DFT results

According to r²SCAN, Sn₄SSe₂Te [No. 160] (remark: doubtful: the result may have an error that comes from the set-up or the analysis) has a mean distance from the Sn site to its first shell of neighbours of 3.048 Å.